{"compound": "HfTi5N5", "space_group": "C2/m", "system": "Zr substituting for Ti (site 1 of 3), 6.67% Zr", "method": "PBEsol+DMFT", "highest long-lived on-site d-electron moment in the paramagnetic (PM) phase [μB]": 0.143, "largest instantaneous d-shell moment m_inst [μB]": 1.518}
{"compound": "CrCoPt2", "space_group": "P4/mmm", "method": "PBEsol+DMFT", "highest long-lived on-site d-electron moment in the paramagnetic (PM) phase [μB]": 2.782, "largest instantaneous d-shell moment m_inst [μB]": 3.255}
{"compound": "Mn3Ga2Al (100)", "space_group": "Cmmm", "system": "d_slab = 7.6 Å", "method": "PBEsol+DMFT", "highest long-lived on-site d-electron moment in the paramagnetic (PM) phase [μB]": 3.459, "largest instantaneous d-shell moment m_inst [μB]": 3.612}
{"compound": "V2Sn3Se10", "space_group": "C2/m", "method": "PBEsol+DMFT", "highest long-lived on-site d-electron moment in the paramagnetic (PM) phase [μB]": 1.121, "largest instantaneous d-shell moment m_inst [μB]": 2.029, "quasiparticle mass enhancement": 1.982}
{"compound": "Ni2VS4", "space_group": "Imma", "system": "In-for-Ni substitution (4-fold site), sublattice concentration 1/8", "method": "PBEsol+DMFT", "highest long-lived on-site d-electron moment in the paramagnetic (PM) phase [μB]": 0.523, "largest instantaneous d-shell moment m_inst [μB]": 1.893}
{"compound": "orthorhombic La2CuO4", "system": "S-for-O substitution (6-fold site), sublattice concentration 1/16", "method": "PBEsol+DMFT", "highest long-lived on-site d-electron moment in the paramagnetic (PM) phase [μB]": 0.503, "largest instantaneous d-shell moment m_inst [μB]": 0.925}
{"compound": "Ta2Nb2Ir5", "space_group": "Immm", "method": "PBEsol+DMFT", "highest long-lived on-site d-electron moment in the paramagnetic (PM) phase [μB]": 0.071, "largest instantaneous d-shell moment m_inst [μB]": 1.698, "quasiparticle mass enhancement": 1.033}
{"compound": "Ga7Te10", "space_group": "R32", "system": "Cr-for-Te substitution (site 5 of 5), sublattice concentration 1/20", "method": "PBEsol+DMFT", "highest long-lived on-site d-electron moment in the paramagnetic (PM) phase [μB]": 4.637, "largest instantaneous d-shell moment m_inst [μB]": 4.681}
{"compound": "La2Pt3MnSi4", "space_group": "P-4m2", "method": "PBEsol+DMFT", "highest long-lived on-site d-electron moment in the paramagnetic (PM) phase [μB]": 3.044, "largest instantaneous d-shell moment m_inst [μB]": 3.322}
{"compound": "cubic double perovskite Sr2AlTaO6", "system": "Cu-for-Ta substitution, sublattice concentration 1/4", "method": "PBEsol+DMFT", "highest long-lived on-site d-electron moment in the paramagnetic (PM) phase [μB]": 0.000, "largest instantaneous d-shell moment m_inst [μB]": 0.961}
{"compound": "Ni6AgS8", "space_group": "R-3", "system": "Se-for-S substitution (next to 1 Ag and 3 Ni), sublattice concentration 1/16", "method": "PBEsol+DMFT", "highest long-lived on-site d-electron moment in the paramagnetic (PM) phase [μB]": 0.149, "largest instantaneous d-shell moment m_inst [μB]": 1.085}
{"compound": "MgMnCu2S4 (100)", "space_group": "I-42m", "system": "d_slab = 5.3 Å", "method": "PBEsol+DMFT", "highest long-lived on-site d-electron moment in the paramagnetic (PM) phase [μB]": 3.552, "largest instantaneous d-shell moment m_inst [μB]": 3.751}